* gas-phase dissociative electron attachment e⁻ + TeEtF → TeF + C2H5⁻: ωB97M-V//ωB97X-D3(BJ) (remark: not checked against measurements) thermochemical threshold E_th(0 K) 2.45 eV
* gas-phase DEA reaction CBr3 + e⁻ → CBr2⁻ + Br: r²SCAN-D4//ωB97X-D3(BJ) (remark: not checked against measurements) thermochemical threshold E_th(0 K) 0.38 eV